First-principles data

Compound & Space group & Case & Functional & Remark & Result \\
\hline
CrW2Si2C5 & #156 & at the lattice parameters of W2HfSi2C5 & PBEsol+SOC & - & magnetic moment per atom 0.2 Bohr magnetons per atom \\
TiSi5C6 & #156 & - & DFT-PBEsol & - & enthalpy of formation -0.2 eV/atom \\
ZnAu5La & #119 & - & hybrid DFT (HSE06) & - & average DOS within approximately ±0.2 eV of the Fermi level 0.314 states/eV per atom \\
KLiPdCl6 & P312 & -1.6% biaxial strain in the (11-20) plane & DFT (r2SCAN) & - & lattice constant a 6.275 Å; lattice parameter c 6.833 Å; crystal density 2.564 g/cm³; mean distance to the closest neighbouring atom 2.435 Å; shortest center-to-vertex distance in the Cl coordination polyhedron 2.329 Å; maximum distance from Cl to its first-shell neighbors 2.546 Å \\
AlIn3Sb2As2 & #160 & +2.4% isotropic strain within the (0001) plane & DFT (r2SCAN) & without LO-TO splitting & highest Γ-point phonon frequency 344 cm⁻¹ \\
InCsO2 & #160 & - & DFT (r2SCAN) & - & softest optical mode frequency at q = 0 (negative if unstable) 58.07 cm⁻¹; basal-plane (⊥ c) lattice thermal conductivity at T = 300 K 8.100 W m-1 K-1 \\
RbNa2P & Fm-3m & - & DFT (LDA) & - & effective mass of electrons 0.09 m_e \\
Pt2TaSe2S3Te & #8 & - & r²SCAN+D3(BJ) & - & average DOS within approximately ±0.4 eV of the Fermi level 0.249 states/eV per atom; ω_max(Γ) of the simulation cell 384.1 cm⁻¹; enthalpy of mixing ΔH_mix from the Cm end members TaPt2Se5Te and TaPt2S5Te -29.90 meV/atom \\
SnGeSSe & #8 & - & PET-MAD-S 1.6 (machine-learned potential) & - & ω_max(Γ) of the simulation cell 241.7 cm⁻¹ \\
Cd2CaRb2O4 & #12 & - & DFT (r2SCAN) & without LO-TO splitting & highest Γ-point phonon frequency 506 cm⁻¹ \\
CuV3 & #65 & at p = 5 GPa & hybrid DFT (HSE06) & - & computed Eg 0.0 eV \\
Ti4Pd3PtGe4 & P-43m & - & hybrid DFT (HSE06) & - & average volume per atom 17 A^3/atom \\